Simulation summary

scheelite-type TlReO4 | r2SCAN+rVV10 | formation energy -1.66 eV per atom
CoF3 (Cmmm, no. 65) | r2SCAN+U | formation energy -2.10 eV per atom; vs observed: CoF3 (R-3c): formation enthalpy -187 kcal/mol (single crystal, 298 K)